Calculated properties

At the LAK + Landauer transport level, the sigma 13 symmetric [001] tilt grain boundary on the (510) plane of face-centred cubic Ag (remark: the same calculation in r2SCAN missed its lab check) shows a specific resistance of 0.114 fΩ m², a mean electron reflection probability of 8.96 % and a Landauer conductance per area of 0.7890 ×10¹⁵ S/m².
According to PBEsol + Landauer transport, the (10-16)[1-210] symmetric tilt GB in hcp Hf (remark: the same calculation in r2SCAN missed its lab check) has a specific resistance of 3.14 fΩ m², a mean electron reflection probability of 65.3 % and a Landauer conductance per area of 0.2079 ×10¹⁵ S/m².
At the r2SCAN + Landauer transport level, the Si-terminated fluorite CoSi2(111) homojunction at an interfacial Cl coverage of 8.2 atoms nm⁻² (lower layer first, close-packed directions parallel, aligned electrodes) (remark: this method missed its lab check on sharp joins of pure metals; an idealized interface; a lead's crystal is distorted beside the interface; a lower structure may exist) shows a specific resistance of 99.4 fΩ m² and a Landauer conductance per area of 0.009937 ×10¹⁵ S/m².
At the LDA + Landauer transport level, the L10 TiAl(101) / 7.2 O atoms per nm² / L10 TiAl(101) junction (lower layer first, close-packed directions parallel, aligned electrodes) (remark: the same calculation in r2SCAN missed its lab check on sharp joins of pure metals; an idealized interface; its magnetic state is unsure) shows a specific resistance of 1.96 fΩ m², a mean electron reflection probability of 63.0 % and a Landauer conductance per area of 0.3221 ×10¹⁵ S/m².
At the LAK + Landauer transport level, a twin boundary on the (10-16) plane of WC-type TaN (remark: the same calculation in r2SCAN missed its lab check on pure metals' clean boundaries; sensitive to the cell, as the crystal has few channels; may not be converged) shows a specific resistance of 384 fΩ m², a mean electron reflection probability of 87.6 % and a Landauer conductance per area of 0.002284 ×10¹⁵ S/m².
At the r2SCAN + Landauer transport level, the RhAl(110)/TaN(111)/RhAl(110) sandwich with CsCl-type RhAl and 7 atomic planes of N-terminated rock-salt TaN (written from the bottom layer up, lattice-matched with 8:12:8 surface cells, strains up to 2.9%, close-packed rows misoriented by 7° at the lower interface and 7° at the upper) (remark: this method missed its lab check on sharp joins of pure metals; an idealized interface; a layer is distorted or partly rebuilt) shows a specific resistance of 50.0 fΩ m², a mean electron reflection probability of 95.3 % and a Landauer conductance per area of 0.01904 ×10¹⁵ S/m².